DFT results

We ran DD-r2SCAN on an Ir dopant on a Zr site in monoclinic ZrO₂ (P2₁/c, No. 14) (net magnetization 1 μB (q = 0), 0 μB (q = -1)) (remark: the host also self-traps holes; such values missed their lab check) and found that its vertical optical emission energy, defect to valence band, charge -1 before capture is 2.13 eV and its vertical absorption energy for exciting a valence band electron to the defect at charge 0 is 3.81 eV.
We ran PBEsol ΔSCF on r2SCAN+rVV10 geometries on a C atom (in C8H25N4Sn; bonded to 3 H and N; C-N 1.45 Å; one of 6 alike) of reacted Sn(NMe2)4 (turned into C8H25N4Sn (with H from the slab, on Hf and O)) on hydroxylated (-111) facet of m-HfO₂ bearing 2.3 terminal and 2.3 bridging OH groups plus 2.3 adsorbed H₂O per nm² (adsorption density 0.76 nm⁻²) (remark: not checked against measurements; other products may be lower) and found that its C 1s binding energy shift with respect to C bound to 3 H and one N in gas-phase TDMASn is -0.79 eV.
We ran r2SCAN+rVV10 on 2H-MoS2 (P63/mmc) with Re on 4.17% of the Mo sites (7.7×10²⁰ cm⁻³) (bulk layered crystal, periodic array of neutral dopants, at the undoped r2SCAN+rVV10 lattice) (remark: not checked against measurements; rough, as the carriers share unlike valleys) and found that its average linear lattice strain if the cell were allowed to relax is -0.062 %, its strain along the c axis if the cell were allowed to relax is -0.206 %, its in-plane lattice strain (⊥ c) on relaxing the cell is 0.010 %, its solute lattice expansion coefficient (linear strain per solute number density) is -0.81 Å3 and its theoretical shift in band-gap energy when only the dopants' lattice strain is included is -0.011 eV.
When the gas-phase ligand exchange ZrH2Cl2 + AlH3 → ZrH3Cl + AlH2Cl is calculated with ωB97X-D3(BJ), the ΔS_rxn at 298 K and 1 bar is 8.5 J/(mol K) and the ZPE correction to ΔH_rxn is 0.3 kJ/mol.